First-principles data

* O vacancy near the amorphous SiO2/amorphous InGaZnO4 interface, 5.9 Å into the amorphous SiO2 from interface 2, total charge 0, reaction: Si-Si + a free H atom → Si• + H-Si, or a bridge of H: r2SCAN+rVV10 (remark: one path at one site in one model; the start is hardly a minimum; not checked against measurements) energy of the initial state relative to the neutral site alone and a free H atom -0.16 eV
* an O vacancy near the interface of monoclinic HfO2(001) on amorphous SiO2, 6.0 Å into the amorphous SiO2 from interface 1, total charge 0, reaction: Si-Si + a free H atom → Si• + H-Si, or a bridge of H: HSE06 (remark: one path at one site in one model; not checked against measurements) energy of the initial state relative to the neutral site alone and a free H atom 0.05 eV, energy of the transition state relative to the neutral site alone and a free H atom 0.14 eV, energy of the final state relative to the neutral site alone and a free H atom -0.55 eV